First-principles data

Task: estimate the TASK result for ordered Cd0.75Zn0.25S0.5Te0.5 (R3m) (under biaxial strain of -0.5% in the (0001) plane).
Answer: theoretical direct band gap 1.376 eV

Q: What does HSE06 hybrid DFT give for Mg2Zn5S5Se2 (Cm)?
A: The theoretical direct band gap is 3.120 eV and the median of the optical transition energies is 7.298 eV.